DFT results

Q: What does DFT (PBE) give for the (001) facet of F<sub>2</sub>HNa<sub>3</sub> (C2/m, no. 12) (6.3 Å film)?
A: The electron affinity is 0.76 eV.

Task: estimate the HSE03 result for the (11-20) surface of GaInAsBi (P3m1) (8.7 Å film).
Answer: electron affinity 3.60 eV

Q: What does DFT (PBEsol) give for the (11-20) facet of AsGa<sub>2</sub>N (P3m1, no. 156) (5.4 Å film)?
A: The electron affinity is 4.54 eV.

Task: estimate the DFT-LDA result for a two-dimensional (2D) nanosheet of I-Cu<sub>2</sub>S<sub>4</sub>W (1 layer).
Answer: electron affinity 4.31 eV